Computed values

According to HSE06, carbon replacing oxygen (C_O) in baddeleyite (zirconium oxide) (3-fold O site, q = -2) has a d(C–O) to the closest O atom of 2.67 Å, a bond-stretching force constant k between C and its nearest O neighbor of 4.8 eV/Å², a separation of carbon from its 2nd nearest neighbouring oxygen atom of 2.69 Å and a bond-stretching force constant between carbon and its 2nd closest oxygen atom of 5.1 eV/Å².